Computed values

According to r2SCAN, trigonal Zn4Se3Te in P3m1 has an elastic stiffness constant C13 of 33.45 GPa, an elastic stiffness constant C33 of 119.3 GPa, an elastic stiffness constant C44 of 23.20 GPa, a Poisson's ratio ν_H in the Hill approximation of 0.298, a v_L (polycrystal) of 4.253 km/s and a transverse elastic wave velocity in the polycrystal of 2.279 km/s.